Simulation summary

Q: What does DFT (r2SCAN) give for Li_{Ni} in Ni2 O4 Si1 [Fd-3m] (1 in 8)?
A: The substitution energy is -1.2 eV.